compound; space group; system; functional; remark; substitution energy [eV]
NiAl3; Pnma, No. 62; Si_Ni, 1 in 8; PET-OMat-S (machine-learned potential); -; 2.4
ordered In0.5Al1.5BP3; P1, No. 1; Ge_In, 1 in 4; DFT-PBEsol; -; 0.3
As2Se3; C2/m; Sc substituting for As (6-fold site), 1 in 12; SCAN+rVV10; doubtful: it includes the strain energy of another functional's geometry; -4.4
stannite Cu2ZnSnSe4; -; Cl_Se, 1 in 16; WC; doubtful: it includes the strain energy of another functional's geometry; -0.3
anti-ReO3 Cu3N; -; Rh_Cu, 1 in 24; DFT-r2SCAN; -; 1.2
PtCuAl6; Pmmm, No. 47; Cd_Al (site 1 of 3), 1 in 24; DFT-HSE06; doubtful; 0.8
Zr3Zn4Se; I4/mcm, No. 140; Mg_Zn, 1 in 16; DFT-PBEsol; -; 0.8
Ga2Se2Te; I41md, No. 109; As_Te, 1 in 6; DFT-HSE06; -; 1.3